- orthorhombic ordered Mg0.25Cd0.5Zn0.25O [Amm2, #38]: PBEsol effective mass of electrons 0.10 mₑ
- orthorhombic LaAlO3 [Imma, #74]: SevenNet-0 (machine-learned potential) shear modulus (VRH average) 88.70 GPa, aggregate Young's modulus Y (VRH) 227.8 GPa
- trigonal In2AlP2As [P3m1, #156]: PBE0@PBE calculated bandgap energy 1.8 eV
- hexagonal Sc2Fe2N3Cl3 [P-6m2, #187]: r2SCAN (remark: not the ground state; doubtful: it includes the strain energy of another functional's geometry) ΔH_f -0.9 eV per atom
- trigonal ordered MoSSe0.5Te0.5 [P3m1, #156], (0001)-plane biaxial strain: +3%: PET-MAD-S 1.6+D3(BJ) (machine-learned potential) min. optical phonon freq. at Γ (imag. as negative) 28.40 cm⁻¹
- trigonal LaYO3 [P3m1, #156], +2% [11-20] uniaxial strain: PET-OMAD-S+D3(BJ) (machine-learned potential) volume per atom 15 Å3/atom
- TiNbRh4 [F-43m]: WC calculated bandgap energy 0.0 eV
- tetragonal Ti2IrCu [P4/mmm, #123]: PET-OMat-S (machine-learned potential) (remark: without LO-TO splitting) highest phonon wavenumber at q = 0 (without LO–TO splitting) 306 cm⁻¹
- tetragonal ordered Cs0.5Rb0.5Cl0.5I0.5 [P4mm, #99]: LDA (remark: doubtful) hole effective mass (harmonic mean over directions) 1.174 mₑ
- HfSSe, atomically thin sheet: HSE06@PBE electron affinity (EA) 4.6 eV
- trigonal WGeC2 [P3m1, #156]: PBEsol N(E) within ~0.2 eV of E_F 0.236 states/eV per atom, mean Fermi velocity ⟨v_F⟩ 5.195 10⁵ m/s
- tetragonal InSnTe2 [P4/mmm, #123], (001)-plane biaxial strain: +0.5%: PBEsol min. optical phonon freq. at Γ (imag. as negative) 29.52 cm⁻¹
- tetragonal WNiAl3 [I4mm, #107], pressure: 5 GPa: PBE volume per atom 14 Å3/atom
- monoclinic ordered Ta0.5Nb0.5Mo [P2/m, #10]: LDA N(E) within ~0.2 eV of E_F 0.615 states/eV per atom, mean Fermi velocity ⟨v_F⟩ 6.447 10⁵ m/s
- CsInZr2O6 [P4/mmm]: PBE volume per atom 15 Å3/atom
- monoclinic YNbPtZn [Pm, #6], (001)-plane biaxial strain: +0.5%: PBE volume per atom 20 Å3/atom
- AuPb4 [Ccce], started as Ccce: SevenNet-l3i5 (machine-learned potential) ΔH_f -0.1 eV per atom
- Au2AgSn3 [R-3c]: PBE volume per atom 24 Å3/atom
- orthorhombic VW3 [Cmmm, #65], ε_biax = +1% in the (001) plane, all other strains zero: WC calculated bandgap energy 0.0 eV
- monoclinic As3Sb [Pm, #6], -0.8% [001] uniaxial strain: PBEsol+D3(BJ) strain energy 0.707 meV/atom, uniaxial tensile stress (negative in compression) -1.370 GPa
- tetragonal ordered In0.25Ga0.5Al0.25P [P-4m2, #115]: HSE06@PBE calculated bandgap energy 2.1 eV
- orthorhombic Ge2N2O [Cmc21, #36]: PBEsol (remark: without LO-TO splitting) highest phonon wavenumber at q = 0 (without LO–TO splitting) 882 cm⁻¹
- SrPbP [P-6m2]: PBEsol ΔH_f -0.5 eV per atom
- tetragonal KAgNiP2 [I-4m2, #119]: PBEsol N(E) within ~0.2 eV of E_F 0.476 states/eV per atom